Computed values

Ca-Au-Zn compound Ca₅Au₅Zn₂ in C2/m, no. 12; DFT (r2SCAN); electric field gradient V_zz at Zn 7.49 ×10²¹ V/m²; quadrupole asymmetry parameter for zinc 0.01; absolute value of eQV_zz/h at the zinc nucleus 22.1 MHz; highest pure quadrupole resonance frequency of zinc 6.63 MHz
cubic RuTe₂; DFT (r2SCAN); electric field gradient V_zz at Ru -6.27 ×10²¹ V/m²; quadrupole asymmetry parameter for ruthenium 0.00; absolute value of eQV_zz/h at the ruthenium nucleus 69.7 MHz; highest pure quadrupole resonance frequency of ruthenium 20.9 MHz; electric field gradient V_zz at Te 34.9 ×10²¹ V/m²; quadrupole asymmetry parameter for tellurium 0.00